bare Mo(110), Cl atom (bonded to 3 Mo of the surface) of the adsorbed product of the step HfCl4 → HfCl3* + Cl*, coverage 0.89 per nm²
functional: PBEsol ΔSCF on r²SCAN+rVV10 geometries
remark: its lab check passed, but had no case like this; the product may have lower forms
Fermi-referenced Cl 2p3/2 XPS binding energy calibrated to a single measured peak: 199.46 eV